| formula | symmetry | system | theory | density of states within about 0.2 eV of the Fermi level [states/eV per atom] | spin polarisation near the Fermi level [%] | largest spin moment on one atom [μB] |
|---|---|---|---|---|---|---|
| RuCo3Si4 | R3 | +0.5% uniaxial strain along [1-100] | revPBE | 0.571 | -47.31 | 0.278 |